First-principles data

- (0001) face of β-Si3N4 bearing 6.0 NH2 and 6.0 NH per 100 Å², reaction N-SiH2(NEt2)* + NH2 → N-SiH2(NEtCHMe)* + NH3 (hydrogen abstraction by a radical; following N-H* + SiH2(NEt2)2 → N-SiH2(NEt2)* + HNEt2; the grafted Si is bonded to one NH of the surface), 1.50 nm² cell: transition-state theory on RPBE//r2SCAN+rVV10 (remark: not checked against measurements) log10(r/s⁻¹) per free site from the gas at 1 Torr and 100 °C 4.4, log10(r/s⁻¹) per free site from the gas at 1 Torr and 200 °C 4.3, log10(r/s⁻¹) per free site from the gas at 1 Torr and 300 °C 4.2, log10(r/s⁻¹) per free site from the gas at 1 Torr and 400 °C 4.2
- OH-terminated α-cristobalite SiO2(101) with 4.9 OH nm⁻² as single silanols, reaction O-AlMe2* + MeOH → O-AlMe(OMe)* + CH4 (co-reactant's ligand exchange; following O-H* + AlMe3 → O-AlMe2* + CH4; the grafted Al is bonded to one O and one OH of the surface), 1.63 nm² cell: HSE06-D3(BJ)//r2SCAN+rVV10 with a ωB97M-V cluster correction (remark: not checked against measurements) reactant E_ad (negative for exothermic adsorption) -0.93 eV, energy of reaction ΔE_r (reactants and products both separated) -1.01 eV, reaction energy ΔE from non-interacting reactants to adsorbed products, desorption not included -1.30 eV, volatile by-product desorption energy 0.30 eV
- substitutional nitrogen (N_O) with additional hydrogen near the a-Al2O3/a-In3GaZn2O8 heterointerface, 6.9 Å into the amorphous In3GaZn2O8 from interface 1: TASK (remark: one site in one model; a metastable level in HSE06; the glass itself may hold the carrier; includes a wider rearrangement of the stack; the same calculation in HSE06 missed its lab check) (+4/+3) charge transition level above the VBM of amorphous In3GaZn2O8 0.71 eV
- monoclinic HfO2 (P21/c), Ba on Hf's site next to S on O's site, charge +1, spin 1/2, on the O site with 3 Hf at a mean 2.08 Å, about C1 symmetry, nucleus: Ba with 7 O at 2.34 to 3.36 Å and 1 S at 2.84 Å, part of the defect, 2.84 Å from the atom with the most spin: r2SCAN on HSE06 geometries (remark: this charge is never the stable one; the isotropic part lacks core polarization) isotropic ¹³⁷Ba hyperfine coupling a 15.3 MHz, anisotropic ¹³⁷Ba hyperfine parameter b (A∥ = a + 2b) 16.8 MHz